Cd2ZnS3 (Imm2) was studied in r2SCAN+rVV10, where its volume equals 23.0 Å³ per atom.